GGA-PBEsol run on NaAg2InCl6 (space group R3), -4.5% (0001) biaxial strain finished: strain-induced change in total energy = 13.39 meV atom⁻¹, half-trace of the in-plane stress tensor (compression negative) = -1.936 GPa
GGA-PBEsol run on Al3NAs2 (space group I-4m2), uniaxial strain ε = -1.5% along [110] finished: strain-induced change in total energy = 1.417 meV atom⁻¹, uniaxial normal stress (compression negative) = -1.665 GPa
PET-MAD-S 1.6 (machine-learned potential) run on ScAlPAs (space group R3m), +1% (11-20) biaxial strain finished: strain-induced change in total energy = 1.768 meV atom⁻¹, half-trace of the in-plane stress tensor (compression negative) = 1.181 GPa
GGA-PBEsol run on ScGaAl2N4 (space group Cmmm), (100)-plane biaxial strain: +2%, cell clamped out of plane finished: strain-induced change in total energy = 13.30 meV atom⁻¹, half-trace of the in-plane stress tensor (compression negative) = 11.12 GPa
PET-OMat-S (machine-learned potential) run on BaSrTe2 (space group P4/mmm), uniaxial strain ε = +2% along [001] finished: strain-induced change in total energy = 3.113 meV atom⁻¹, uniaxial normal stress (compression negative) = 1.160 GPa
BLYP run on RbCdSbBr3Cl3 (space group P1), uniaxial strain ε = +1.6% along [100] finished: strain-induced change in total energy = 0.514 meV atom⁻¹, uniaxial normal stress (compression negative) = 0.224 GPa
MACE-MPA-0 (machine-learned potential) run on LaLuCu2O2Se2 (space group P4mm), -1% (100) biaxial strain finished: strain-induced change in total energy = 1.356 meV atom⁻¹, half-trace of the in-plane stress tensor (compression negative) = -1.233 GPa
LDA run on Al3GaC2O2 (space group Fmm2), uniaxial strain ε = +1.6% along [010] finished: strain-induced change in total energy = 2.004 meV atom⁻¹, uniaxial normal stress (compression negative) = 3.587 GPa
r²SCAN+rVV10 run on Cu2CdSiSSe3 (space group Cm), +1.6% uniaxial strain along [100], other dimensions held finished: strain-induced change in total energy = 1.965 meV atom⁻¹, uniaxial normal stress (compression negative) = 1.838 GPa
PET-MAD-S 1.6+D3(BJ) (machine-learned potential) run on fluorite-type SrCl2 (space group Fm-3m), -4.5% biaxial strain in the (001) plane finished: strain-induced change in total energy = 33.87 meV atom⁻¹, half-trace of the in-plane stress tensor (compression negative) = -4.584 GPa
r²SCAN run on Zn2SSe (space group R3m), +2% (0001) biaxial strain finished: strain-induced change in total energy = 7.159 meV atom⁻¹, half-trace of the in-plane stress tensor (compression negative) = 2.761 GPa
r²SCAN run on Bi2O2Se (space group I4/mmm), shear strain of +1.5% between the [001] and [110] directions finished: strain-induced change in total energy = 0.116 meV atom⁻¹, shear stress component = 0.143 GPa
GGA-PBEsol run on MgCdZn2O4 (space group I-4m2), +2% (001) biaxial strain finished: strain-induced change in total energy = 4.671 meV atom⁻¹, half-trace of the in-plane stress tensor (compression negative) = 3.830 GPa
MACE-MPA-0 (machine-learned potential) run on η-AuSn4 (space group Ccce), -0.8% (001) biaxial strain finished: strain-induced change in total energy = 0.723 meV atom⁻¹, half-trace of the in-plane stress tensor (compression negative) = -0.564 GPa
WC run on RbK2LaBr6 (space group R3), (0001)-plane biaxial strain: +1%, cell clamped out of plane finished: strain-induced change in total energy = 0.875 meV atom⁻¹, half-trace of the in-plane stress tensor (compression negative) = 0.336 GPa
GAM run on antifluorite Sr2Si, -1.6% (001) biaxial strain finished: strain-induced change in total energy = 5.419 meV atom⁻¹, half-trace of the in-plane stress tensor (compression negative) = -1.238 GPa